Simulation summary

[HSE] O vacancy with added N near the amorphous HfO2/amorphous In2O3 interface, depth in a-HfO2 = 1.0 Å, relative to interface 1 (remark: one site in one model; a metastable level; includes a wider rearrangement of the stack; this method missed its lab check): defect level (+4/+3) above EV of a-In2O3 = 1.76 eV, defect level (+3/+2) above EV of a-In2O3 = 1.63 eV